DFT results

formula; case; functional; remark; lg(r/s⁻¹) per free surface site at 150 °C, starting from the gas at a pressure of 1 Torr; lg(r/s⁻¹) per free surface site at 250 °C, starting from the gas at a pressure of 1 Torr; lg(r/s⁻¹) per free surface site at 350 °C, starting from the gas at a pressure of 1 Torr; log10 of the first-order rate constant in s⁻¹ for reaction of the adsorbed reactant at 150 °C; log10 of the first-order rate constant in s⁻¹ for reaction of the adsorbed reactant at 250 °C; log10 of the first-order rate constant in s⁻¹ for reaction of the adsorbed reactant at 350 °C
GaF3 (amorphous); ligand transfer F* + SiHCl(CH3)2 → Cl* + SiHF(CH3)2, which hands Cl to a top Ga atom (originally bonded to 5 F), 1.39 nm² cell; transition-state theory on HSE06-D3(BJ)//r²SCAN+rVV10; "r2SCAN+rVV10 missed its lab check on barriers; one site of one small amorphous model"; 2.8; 2.3; 2.0; 9.2; 9.8; 10.2